InNaTe₂ in Ibam / r²SCAN+rVV10 / crystal density: 5.27 g/cm^3 / cohesive energy: 2.93 eV per atom
CaCoGaSi in Cmcm / DFT-r2SCAN / crystal density: 4.76 g/cm^3 / ΔE vs. competing phases: 66 meV per atom / cohesive energy: 4.08 eV per atom / density of states at the Fermi level: 0.40 per eV per atom
S₂Sn in P6₃mc / DFT-PBE / crystal density: 3.65 g/cm^3 / ΔE vs. competing phases: -44 meV per atom / cohesive energy: 3.48 eV per atom; vs measured: S2Sn (P-3m1): cohesive energy = 3.49 eV per atom (heats of formation); S2Sn (α): density = 4.5 g/cm³
NaAuF6 in R-3 / DFT-r2SCAN / crystal density: 4.86 g/cm^3 / ΔE vs. competing phases: -182 meV per atom / cohesive energy: 2.85 eV per atom
AsLaOS₂ in P2₁/c / DFT-PBE / crystal density: 4.18 g/cm^3 / ΔE vs. competing phases: -28 meV per atom / cohesive energy: 4.97 eV per atom
ClCo₂F₅ in C2 / DFT-r2SCAN / crystal density: 3.79 g/cm^3 / ΔE vs. competing phases: 69 meV per atom / cohesive energy: 3.77 eV per atom
AsZr in P6₃/mmc / DFT-r2SCAN / crystal density: 6.59 g/cm^3 / cohesive energy: 5.55 eV per atom / density of states at the Fermi level: 0.54 per eV per atom
KNaO₄S in P3m1 / DFT-r2SCAN / crystal density: 2.72 g/cm^3 / ΔE vs. competing phases: 14 meV per atom / cohesive energy: 4.32 eV per atom
CsIn₄S₅ in C2/m / DFT-r2SCAN / crystal density: 4.63 g/cm^3 / cohesive energy: 3.34 eV per atom
Al₃Co₃Si₄ in Im3̄m / DFT-r2SCAN / crystal density: 4.73 g/cm^3 / ΔE vs. competing phases: 37 meV per atom / cohesive energy: 4.71 eV per atom / density of states at the Fermi level: 0.27 per eV per atom
SeTe₈ in C2 / r²SCAN+rVV10 / crystal density: 6.08 g/cm^3 / ΔE vs. competing phases: -2 meV per atom / cohesive energy: 2.53 eV per atom
Al₂AuGeSr in I4mm / DFT-r2SCAN / crystal density: 6.53 g/cm^3 / cohesive energy: 3.89 eV per atom / density of states at the Fermi level: 0.23 per eV per atom